Computed values

## Be3AlAsTe3 [P3m1]
HSE06 with spin-orbit coupling results
difference between the direct and fundamental band gaps (HSE06+SOC): 0.31 eV
HSE06 band gap reduction due to spin-orbit coupling: 0.28 eV

## C15 TaCo2 [Fd-3m]
r2SCAN results
energy advantage of parallel spin alignment over the best alternative arrangement: 35 meV per magnetic atom

## Sc4Ir7As6 [Im-3m], (110)-oriented surface
r2SCAN results
surface energy γ: 1.19 J m⁻²

## CsK2Mg3F9 [Cmcm]
HSE06 results
calculated smallest valence-to-conduction band separation at the same k-point: 8.73 eV